silicon-I, Au_{Si}-Hᵢ complex, charge +1, spin 1/2, about C1 symmetry, nucleus: Si with 4 Si at 2.35 to 2.36 Å, 3.78 Å from the atom with the most spin by PBEsol on HSE06 geometries => spin-up minus spin-down electron count in the atom's Voronoi cell 0.027 electrons